First-principles data

When B on Si's site next to Ga on Si's site in 4H-SiC (P63mc) is calculated with r²SCAN, the (-1/0) charge transition level above the VBM is 0.23 eV and the (-2/-1) charge transition level above the VBM is 0.73 eV.
We ran r2SCAN+rVV10 on the (010) surface of Al2Te2Se (Imm2) (ending in AlTe over Se, from the bulk band edges) and found that its electron affinity is 3.8 eV.